Calculated properties

Crystal  Case  Functional  Remark  Result
monolayer MoS2 with 11.5 S atoms per nm² each replaced by 2 O  reaction S(surface) + O2(g) → 2 O(surface) + 1/2 S2(g), 1.40 nm² cell  HSE06//r2SCAN+rVV10  not checked against measurements; a rebuilt layer, which a real surface needn't reach  average reaction energy from zero to this coverage -1.43 eV
hydroxylated monoclinic ZrO2(-111) with 4.5 μ-OH per nm², after adsorbing 1.5 HCl/nm²  reaction HCl(g) → HCl(surface, split or whole), 1.33 nm² cell  rev-vdW-DF2//r2SCAN+rVV10  not checked against measurements; a rebuilt layer, which a real surface needn't reach  average reaction energy from zero to this coverage -1.65 eV; interval-averaged reaction energy (coverage from 0.8/nm² to the current coverage) -1.67 eV
GaN(10-10) + 6.1 F/nm² (adsorbed on the bare surface)  reaction 1/2 F2(g) → F(surface), 0.99 nm² cell  HSE06//r2SCAN+rVV10  not checked against measurements; a rebuilt layer, which a real surface needn't reach  average reaction energy from zero to this coverage -3.18 eV; interval-averaged reaction energy (coverage from 2.0/nm² to the current coverage) -3.33 eV
rearranged form of bare monoclinic HfO2(001), after adsorbing 8.5 HCl per nm²  reaction HCl(g) → HCl(surface, split or whole), 1.05 nm² cell  rev-vdW-DF2//r2SCAN+rVV10  not checked against measurements; a rebuilt layer, which a real surface needn't reach  average reaction energy from zero to this coverage -1.26 eV; interval-averaged reaction energy (coverage from 5.7/nm² to the current coverage) -0.75 eV
hydroxylated anatase TiO2(001) [4.7 terminal OH nm⁻², 0.8 OH nm⁻² → Br]  reaction OH(surface) + 1/2 Br2(g) → Br(surface) + 1/2 O2(g) + 1/2 H2(g), 1.28 nm² cell  rev-vdW-DF2//r2SCAN+rVV10  not checked against measurements; a rebuilt layer, which a real surface needn't reach  average reaction energy from zero to this coverage 1.90 eV
Cl/Pt(111) with 7.5 Cl atoms nm⁻² adsorbed on the originally clean surface  reaction 1/2 Cl2(g) → Cl(surface), 0.80 nm² cell  RPBE//r2SCAN+rVV10  r2SCAN+rVV10 missed its lab check; r2SCAN+rVV10's magnetism here may be an artefact  average reaction energy from zero to this coverage -0.74 eV; interval-averaged reaction energy (coverage from 5.0/nm² to the current coverage) -0.51 eV
silicon (100)-(2×1) with a single hydrogen on each dimer atom, after 0.8 H per nm² are replaced by chlorine  reaction H(surface) + 1/2 Cl2(g) → Cl(surface) + 1/2 H2(g), 1.18 nm² cell  rev-vdW-DF2//r2SCAN+rVV10  r2SCAN+rVV10 missed its lab check on metals  average reaction energy from zero to this coverage -1.71 eV
initially bare amorphous InGaZnO4 slab with 6.0 O/nm² removed and 2 Br added in place of each  reaction O(surface) + 2 HBr(g) → 2 Br(surface) + H2O(g), 1.16 nm² cell  HSE06//r2SCAN+rVV10  not checked against measurements; a rebuilt layer, which a real surface needn't reach; one patch of a glass that a learned potential made  average reaction energy from zero to this coverage -2.11 eV; interval-averaged reaction energy (coverage from 3.4/nm² to the current coverage) -1.71 eV
hydroxylated β-Ga2O3(010) surface (5.8 terminal OH nm⁻², 5.8 bridging OH nm⁻²) after substitution of Br for 5.8 OH nm⁻²  reaction OH(surface) + HBr(g) → Br(surface) + H2O(g), 1.37 nm² cell  r2SCAN+rVV10  not checked against measurements  average reaction energy from zero to this coverage -0.47 eV; interval-averaged reaction energy (coverage from 2.9/nm² to the current coverage) -0.26 eV
bixbyite In2O3(111) slab with 2.3 H adatoms per nm² on its originally bare surface  reaction H(g) → H(surface), 1.78 nm² cell  HSE06//r2SCAN+rVV10  not checked against measurements; electrons probably enter the slab's conduction band, so it's sensitive to the cell and method; its electronic state is in doubt  average reaction energy from zero to this coverage -2.81 eV
Cl/Cu(111) with 6.1 Cl atoms nm⁻² adsorbed on the originally clean surface  reaction Cl(g) → Cl(surface), 0.66 nm² cell  r2SCAN+rVV10  this method missed its lab check  average reaction energy from zero to this coverage -3.65 eV
Si0.5Ge0.5(100)-(2×1) precovered with 1 ML Cl (one per dimer atom), after adsorptive uptake of 1.6 O/nm²  reaction H2O(g) → O(surface) + H2(g), 1.23 nm² cell  HSE06//r2SCAN+rVV10  r2SCAN+rVV10 missed its lab check on metals; a rebuilt layer, which a real surface needn't reach; one random arrangement of the alloy  average reaction energy from zero to this coverage -0.88 eV
initially bare Ru(0001), after adsorbing 1.3 Cl per nm²  reaction 1/2 Cl2(g) → Cl(surface), 0.76 nm² cell  rev-vdW-DF2//r2SCAN+rVV10  r2SCAN+rVV10 missed its lab check  average reaction energy from zero to this coverage -2.55 eV
initially bare InP(110) surface at HBr coverage of 6.1 nm⁻²  reaction HBr(g) → HBr(surface, split or whole), 1.47 nm² cell  RPBE//r2SCAN+rVV10  r2SCAN+rVV10 missed its lab check on metals; a rebuilt layer, which a real surface needn't reach  average reaction energy from zero to this coverage -0.92 eV; interval-averaged reaction energy (coverage from 4.1/nm² to the current coverage) -0.23 eV
AlN(10-10), with one F on each top Al and one H on each top N, after replacing 6.5 N per nm² by 3 F each  reaction N(surface) + 3 HF(g) → 3 F(surface) + NH3(g), 0.93 nm² cell  r2SCAN+rVV10  not checked against measurements; a rebuilt layer, which a real surface needn't reach  average reaction energy from zero to this coverage -3.47 eV; interval-averaged reaction energy (coverage from 4.3/nm² to the current coverage) -4.13 eV
F/Al(100) with 18.9 F atoms nm⁻² adsorbed on the originally clean surface  reaction 1/2 F2(g) → F(surface), 1.27 nm² cell  rev-vdW-DF2//r2SCAN+rVV10  r2SCAN+rVV10 missed its lab check; a rebuilt layer, which a real surface needn't reach  average reaction energy from zero to this coverage -4.63 eV; interval-averaged reaction energy (coverage from 12.6/nm² to the current coverage) -4.66 eV
initially bare β-Si3N4(10-10), after adsorbing 1.5 Cl per nm²  reaction HCl(g) → Cl(surface) + 1/2 H2(g), 1.32 nm² cell  HSE06//r2SCAN+rVV10  not checked against measurements; a rebuilt layer, which a real surface needn't reach  average reaction energy from zero to this coverage -2.04 eV
TiN(100) + 2.8 Cl/nm² (adsorbed on the bare surface)  reaction HCl(g) → Cl(surface) + 1/2 H2(g), 0.71 nm² cell  r2SCAN+rVV10  not checked against measurements  average reaction energy from zero to this coverage -1.77 eV
initially pristine wurtzite ZnO(10-10) with HCl adsorbed at 1.5 nm⁻²  reaction HCl(g) → HCl(surface, split or whole), 1.34 nm² cell  RPBE//r2SCAN+rVV10  not checked against measurements  average reaction energy from zero to this coverage -1.78 eV; interval-averaged reaction energy (coverage from 0.7/nm² to the current coverage) -1.94 eV
OH-terminated a-Al2O3 with 5.4 HCl/nm² adsorbed (rearranged structure)  reaction HCl(g) → HCl(surface, split or whole), 1.11 nm² cell  r2SCAN+rVV10  not checked against measurements; a rebuilt layer, which a real surface needn't reach; one patch of a glass that a learned potential made  average reaction energy from zero to this coverage -1.07 eV; interval-averaged reaction energy (coverage from 3.6/nm² to the current coverage) -0.73 eV
initially bare RuAl(110), after adsorbing 1.0 I per nm²  reaction I(g) → I(surface), 1.00 nm² cell  RPBE//r2SCAN+rVV10  r2SCAN+rVV10 missed its lab check; its electronic state is in doubt; r2SCAN+rVV10's magnetism here may be an artefact  average reaction energy from zero to this coverage -2.65 eV
4H-SiC(0001), with one H on each top Si atom, after adsorbing 24.4 O per nm²  reaction H2O(g) → O(surface) + H2(g), 0.98 nm² cell  RPBE//r2SCAN+rVV10  r2SCAN+rVV10 missed its lab check on metals; a rebuilt layer, which a real surface needn't reach; on the hexagonally stacked one of this polytype's two terraces  average reaction energy from zero to this coverage -0.86 eV
F/NiSi(010) (coverage 3.5 atoms nm⁻², clean starting surface, Pnma cell with b shortest)  reaction 1/2 F2(g) → F(surface), 1.13 nm² cell  RPBE//r2SCAN+rVV10  not checked against measurements; the starting surface has a lower form  average reaction energy from zero to this coverage -4.12 eV; interval-averaged reaction energy (coverage from 0.9/nm² to the current coverage) -4.10 eV
initially bare Ni(111), after adsorbing 9.6 Cl per nm²  reaction 1/2 Cl2(g) → Cl(surface), 0.62 nm² cell  RPBE//r2SCAN+rVV10  r2SCAN+rVV10 missed its lab check; its electronic state is in doubt  average reaction energy from zero to this coverage -1.06 eV; interval-averaged reaction energy (coverage from 6.4/nm² to the current coverage) 0.15 eV